First-principles data

* bulk TiO2 (I41/amd), etch reaction TiO2(s) + 4 CH3OH(g) → Ti(OCH3)4(g) + 2 H2O(g): ωB97M-V//r2SCAN+rVV10 (remark: only r2SCAN+rVV10 has a lab check's verdict) overall ΔE per removed atom 0.98 eV
* (110) facet of ZnF<sub>2</sub>, reaction Zn* + 2 F* + CH4(g) → Zn vacancy + ZnF(CH3)(g) + HF(g) at a top Zn atom (originally bonded to 5 F), in-plane supercell area: 1.65 nm2: RPBE//r2SCAN+rVV10 (remark: r2SCAN+rVV10 missed its lab check on which materials etch) overall ΔE per removed atom 2.40 eV
* bulk ScF3 (Pm-3m), etch reaction ScF3(s) + 2 HI(g) → ScFI2(g) + 2 HF(g): ωB97M-V//r2SCAN+rVV10 (remark: only r2SCAN+rVV10 has a lab check's verdict) overall ΔE per removed atom 4.22 eV
* fluorinated α-Al<sub>2</sub>O<sub>3</sub>(0001), θ(F) = 10.2 nm⁻², reaction Al* + 3 F* + 3 HI(g) → Al vacancy + AlI3(g) + 3 HF(g) at a top Al atom (originally bonded to 3 F and 3 O), 1.37 nm² supercell with the surface rebuilt: ωB97M-V//r2SCAN+rVV10 (remark: r2SCAN+rVV10 missed its lab check on which materials etch; the starting site has a lower form; the surface has many rebuilt forms, and lower ones may exist) overall ΔE per removed atom 5.55 eV
* bulk MgCl2 (R-3m), etch reaction MgCl2(s) + 2 C2H6(g) → Mg(C2H5)2(g) + 2 HCl(g): ωB97M-V//r2SCAN+rVV10 (remark: only r2SCAN+rVV10 has a lab check's verdict) overall ΔE per removed atom 7.59 eV
* SnF4(001), reaction Sn* + 4 F* + 4 SiCl4(g) → Sn vacancy + SnCl4(g) + 4 SiFCl3(g) at a top Sn atom (originally bonded to 6 F), 1.65 nm² cell: ωB97M-V//r2SCAN+rVV10 (remark: r2SCAN+rVV10 missed its lab check on which materials etch) overall ΔE per removed atom 0.63 eV
* bulk CoCl2 (R-3m), etch reaction CoCl2(s) + 2 HI(g) → CoI2(g) + 2 HCl(g): HSE06-D3(BJ)//r2SCAN+rVV10 (remark: only r2SCAN+rVV10 has a lab check's verdict) overall ΔE per removed atom 1.93 eV
* HfF<sub>4</sub>(100) with one added HfF<sub>4</sub> unit, reaction Hf* + 4 F* + 3 SiBr4(g) → HfFBr3(g) + 3 SiFBr3(g) at the added Hf atom (originally bonded to 6 F), in-plane supercell area: 1.52 nm2: RPBE//r2SCAN+rVV10 (remark: r2SCAN+rVV10 missed its lab check on which materials etch) overall ΔE per removed atom -0.81 eV
* HfF<sub>4</sub>(100) with one added HfF<sub>4</sub> unit, reaction Hf* + 4 F* + 4 HCl(g) → HfCl4(g) + 4 HF(g) at the added Hf atom (originally bonded to 6 F), in-plane supercell area: 1.52 nm2: ωB97M-V//r2SCAN+rVV10 (remark: r2SCAN+rVV10 missed its lab check on which materials etch) overall ΔE per removed atom 2.92 eV
* bulk LaCl3 (P63/m), etch reaction LaCl3(s) + pyridine(g) → LaCl3(py)(g) (py = pyridine): r2SCAN+rVV10 overall ΔE per removed atom 2.12 eV
* fluorinated β-Ga<sub>2</sub>O<sub>3</sub>(010) with 11.6×10¹⁴ F/cm², reaction Ga* + 3 F* + HI(g) → Ga vacancy + GaF2I(g) + HF(g) at a top Ga atom (originally bonded to 3 F and 2 O), in-plane supercell area: 1.37 nm2: ωB97M-V//r2SCAN+rVV10 (remark: r2SCAN+rVV10 missed its lab check on which materials etch; the surface is metastable, as it has a lower form) overall ΔE per removed atom 4.26 eV
* fluorinated wurtzite ZnO (10-10) surface with an F coverage of 11.9 nm⁻², reaction Zn* + 2 F* + 2 CH3COOH(g) → Zn vacancy + Zn(CH3COO)2(g) + 2 HF(g) at a top Zn atom (originally bonded to 4 F and 1 O), in-plane supercell area: 1.34 nm2: r2SCAN+rVV10 (remark: this method missed its lab check on which materials etch; the surface is metastable, as it has a lower form) overall ΔE per removed atom 2.20 eV
* (0001) facet of LaF<sub>3</sub>, reaction La* + 3 F* + 2 SiCl4(g) → La vacancy + LaFCl2(g) + 2 SiFCl3(g) at a top La atom (originally bonded to 9 F), in-plane supercell area: 1.33 nm2: HSE06-D3(BJ)//r2SCAN+rVV10 (remark: r2SCAN+rVV10 missed its lab check on which materials etch) overall ΔE per removed atom 4.93 eV
* non-crystalline GaF<sub>3</sub>, reaction Ga* + 3 F* + 3 CH4(g) → Ga vacancy + Ga(CH3)3(g) + 3 HF(g) at a top Ga atom (originally bonded to 5 F), in-plane supercell area: 1.39 nm2: r2SCAN+rVV10 (remark: this method missed its lab check on which materials etch; one site of one small amorphous model) overall ΔE per removed atom 6.14 eV
* fivefold-coordinated site on the α-AlF<sub>3</sub> (01-12) surface, reaction Al* + 3 F* + 3 Zn(C2H5)2(g) → Al vacancy + Al(C2H5)3(g) + 3 ZnF(C2H5)(g) at a top Al atom (originally bonded to 5 F), in-plane supercell area: 1.92 nm2: rev-vdW-DF2//r2SCAN+rVV10 (remark: r2SCAN+rVV10 missed its lab check on which materials etch) overall ΔE per removed atom 6.95 eV
* bixbyite-structure In<sub>2</sub>O<sub>3</sub>(111) fluorinated to 3.4 F per nm², reaction In* + 3 F* + 3 C2H6(g) → In vacancy + In(C2H5)3(g) + 3 HF(g) at a top In atom (originally bonded to 3 O and 3 F), in-plane supercell area: 1.78 nm2: r2SCAN+rVV10 (remark: this method missed its lab check on which materials etch) overall ΔE per removed atom 9.60 eV